Calculated properties

crystal & case & method & remark & result \\
\hline
InMe3 adsorbed on Si(111), with one OH on each top Si atom & coverage 0.87 × 10¹⁴ cm⁻², molecular state & r2SCAN+rVV10 & an idealized termination; at best metastable, as a reacted form is lower in r2SCAN+rVV10 & shortest adsorbate–surface In–O distance 2.43 Å; largest Δr(In–C) upon adsorption 0.015 Å \\
a-InZnO (In:Zn = 1:3) & Zn atom (bonded to 4 O; to 5 O without the defect; 2.66 Å from the defect) at an O vacancy with one H 3.4 Å away (charge -1; as H on metal; the missing O was bonded to 3 In and 1 Zn; the metals nearest to the vacant site are In at 1.7 Å, Zn at 2.0 Å, Zn at 2.2 Å, Zn at 2.7 Å and Zn at 3.0 Å) & r²SCAN & such values missed their lab check; a learned potential made the glass; it may ionize in a larger cell; metals trap two of the electrons, and in HSE06 such forms are almost never as stable as charge +1 & ⁶⁷Zn C_Q 14.6 MHz; electric-field-gradient (EFG) asymmetry η 0.49 \\
bare α-Al$_2$O$_3$ (1-102) substrate & C atom (bonded to 3 H and Si; one of 3 alike) of intact adsorbed SiMe3Cl, adsorption density 0.82 nm⁻² & r2SCAN ΔSCF on r2SCAN+rVV10 geometries & not checked against measurements; at best metastable, as a reacted form is lower & ΔE$_B$(C 1s) relative to C bound to one Si and 3 H in gaseous (CH3)3SiCl -0.35 eV; initial-state effect on the C 1s CLBE shift, referenced to C bonded to 3 H and Si in SiMe3Cl vapor 0.64 eV; screening part of the carbon 1s chemical shift, ref. C bound to 3 H and Si in gaseous TMCS -0.99 eV \\
the aqueous cleavage of the Si-O bond of Si(OSiH3)F2-OSiH3 (a cluster model of SiO2) by water (helped by H3PO4) & 3 further explicit waters, etchant at 1 mol/L, associative path & ωB97M-V/C-PCM//B3LYP-D4 & this method missed its lab check; the change with temperature is unreliable & log10 of the Eyring rate constant per bond (s⁻¹) at 80 °C and 1 M etchant 2.3; log10 of the Eyring rate constant per bond (s⁻¹) at 160 °C and 1 M etchant 2.1 \\
V_O + N near the interface of a-HfO$_2$ on a-In$_3$GaZn$_2$O$_8$ & depth in a-In$_3$GaZn$_2$O$_8$ = 0.5 Å, relative to interface 2 & HISS & one site in one model; the defect moves or rebonds away from this site; a lower structure may be missing; not checked against measurements & E$_{reaction}$ (passivation, N$_2$ reservoir) at E$_F$ = E$_{midgap}$ of amorphous In$_3$GaZn$_2$O$_8$, negative for exothermic 1.86 eV; reaction energy of passivation by NH$_3$ with release of 3/2 H$_2$, Fermi level at midgap of amorphous In$_3$GaZn$_2$O$_8$ (negative = exothermic) 3.09 eV \\
tetragonal SnO & F–In complex (F$_{\mathrm{O}}$–In$_{\mathrm{Sn}}$), charge 0, atom: In with 3 O at 2.30 to 2.44 Å and 1 F at 2.51 Å, part of the defect & r²SCAN & - & QTAIM atomic charge of In in the ground state 0.81 e \\
clean InN(0001)-2×2 with In adatoms & neutral Sb atom on N's site, 1.30 nm² cell & HSE06-D3(BJ)//r2SCAN+rVV10 & r2SCAN+rVV10 missed its lab check; includes a rearrangement of the surface & energy change on moving the atom from the sixth to the fourth layer -0.46 eV \\
amorphous SiO$_2$ film surface carrying 4.1 fluorine atoms per nm² & ligand transfer F* + BBr3 → Br* + BFBr2, which hands Br to a top Si atom (originally bonded to 3 O and 1 F), A = 1.45 nm² per surface cell & transition-state theory on r2SCAN+rVV10 & this method missed its lab check on barriers; one patch of a glass that a learned potential made; the surface is metastable, as it has a lower form & log10(rate/s⁻¹) per free site, from the gas at 1 Torr and 150 °C -13.0; log10(rate/s⁻¹) per free site, from the gas at 1 Torr and 250 °C -10.5; log10(rate/s⁻¹) per free site, from the gas at 1 Torr and 350 °C -8.7; log10 of the surface reaction rate constant in s⁻¹ at 150 °C, from the adsorbed state -6.8; log10 of the surface reaction rate constant in s⁻¹ at 250 °C, from the adsorbed state -3.3; log10 of the surface reaction rate constant in s⁻¹ at 350 °C, from the adsorbed state -0.8 \\
clean Au(111) single-crystal surface & ordered monolayer of the phosphonic acid C11H25O4P (R-PO(OH)2 → RPO3H* + ½ H2, R = 11-hydroxyundecyl), molecules packed at 4.58 per nm², 1 to a cell & optB88-vdW on rev-vdW-DF2 geometries & not checked against measurements; noisy by about 0.05 eV; without the herringbone reconstruction & work function of the bare surface 5.46 eV \\
2H-AlN & Li–S complex (Li$_{\mathrm{Al}}$–S$_{\mathrm{N}}$), charge +2, spin 3/2, about C3v symmetry, nucleus: Al with 4 N at 1.85 to 1.94 Å and 1 Li at 2.58 Å, 1.94 Å from the atom with the most spin, mean of 3 alike & DD-PBE0 on HSE06 geometries & the ground state is unsure & quadrupole coupling constant C$_Q$(²⁷Al) 8.69 MHz; Voronoi atomic spin population ρ 0.005 electrons \\
gaseous WCl4(NH2) & name: amidotetrachlorotungsten & CCSD(T)//ωB97X-D3(BJ) & not checked against measurements & vertical IE 8.47 eV; adiabatic ionization energy (AIE) 8.33 eV; vertical electron affinity 2.74 eV; EA_adiab 3.02 eV; anion vertical detachment energy 3.21 eV \\
uncovered (110) face of molybdenum & band of the symmetric stretch of H bonded to Mo and Si (mixed with the antisymmetric stretch of H bonded to Mo and Si; 2 modes per cell) at the reacting site after the step SiH4 → SiH3* + H*, A$_{cell}$ = 1.1 nm² & GGA-PBEsol & not checked against measurements; the product may have lower forms & absolute IR intensity A per cell (E-field perpendicular to the surface) 15 km/mol \\